- V$_{2}$SnC MAX phase, compare: mixture: RPBE against the same mixture relaxed again RPBE reaction energy for formation from the competing phases 41 meV atom⁻¹
- BaGa3AlThN6 (P1), compare: mixture: RPBE against the same mixture relaxed again RPBE reaction energy for formation from the competing phases 90 meV atom⁻¹
- orthorhombic Pd$_{8}$Ge (palladium germanide) (Cmmm), compare: mixture: RPBE against the same mixture relaxed again RPBE reaction energy for formation from the competing phases 22 meV atom⁻¹
- rhombohedral In$_{3}$SnO$_{6}$ (indium tin oxide) (R$\bar{3}$), compare: mixture: RPBE against the same mixture relaxed again RPBE reaction energy for formation from the competing phases 65 meV atom⁻¹
- monoclinic K$_{7}$GeO$_{4}$(PO$_{4}$) (P2$_{1}$), compare: mixture: RPBE against the same mixture relaxed again RPBE reaction energy for formation from the competing phases 20 meV atom⁻¹
- monoclinic Zn$_{8}$Si$_{18}$O$_{41}$(BO$_{3}$)$_{2}$ (C2), compare: mixture: RPBE against the same mixture relaxed again RPBE reaction energy for formation from the competing phases 12 meV atom⁻¹
- tetragonal CaY$_{3}$O$_{2}$N$_{2}$ (P4/mmm), compare: mixture: RPBE against the same mixture relaxed again RPBE reaction energy for formation from the competing phases 71 meV atom⁻¹
- tetragonal InGa$_{4}$N$_{5}$ (indium gallium nitride) (I$\bar{4}$), compare: mixture: RPBE against the same mixture relaxed again RPBE reaction energy for formation from the competing phases 76 meV atom⁻¹
- Al4Si3O12 (I-42d), compare: mixture: RPBE against the same mixture relaxed again RPBE reaction energy for formation from the competing phases 30 meV atom⁻¹
- triclinic In$_{6}$SnO$_{7}$(OH)$_{7}$ (P1), compare: mixture: RPBE against the same mixture relaxed again RPBE reaction energy for formation from the competing phases 19 meV atom⁻¹
- tetragonal Y-Ta-Pt-Sn compound YTaPt$_{2}$Sn$_{2}$ (I$\bar{4}$2d), compare: mixture: RPBE against the same mixture relaxed again RPBE reaction energy for formation from the competing phases -43 meV atom⁻¹